Simulation summary

the gas-phase silylation Co(acac)2 + Si2H6 → Co(SiH3)(acac) + SiH3OC(CH3)(CHC(CH3)(O)) (acac: acetylacetonate) was studied in ωB97X-D3(BJ), where its length of the new cobalt–silicon bond in the first reaction product equals 2.39 angstrom, its Co–Si Mayer bond order in the first product (new bond) equals 0.97 and its net atomic charge of Co in the first product by Hirshfeld partitioning equals 0.36 e.